r2SCAN predicts that a (100)-oriented surface of HfFe$_4$Ge$_2$ (P4$_2$/mnm) (t$_{film}$ = 10.4 Å) has an E$_{vac}$ − E$_F$ of 4.39 eV. HSE06 predicts that a (11$\bar{2}$0)-oriented surface of Sc$_4$Pd$_2$AuIn (R$\bar{3}$m) (t$_{film}$ = 11.8 Å) has an E$_{vac}$ − E$_F$ of 3.70 eV. HSE06 predicts that a slab cut parallel to the (0001) plane of Ta$_5$Mo$_2$ (~13 Å thick ({111} of the parent cubic lattice), outermost Ta replaced by V) (remark: doubtful) has an E$_{vac}$ − E$_F$ of 3.85 eV. r2SCAN predicts that a (100)-oriented surface of BaScSi (P4/nmm) (t$_{film}$ = 7.2 Å) has an E$_{vac}$ − E$_F$ of 2.74 eV.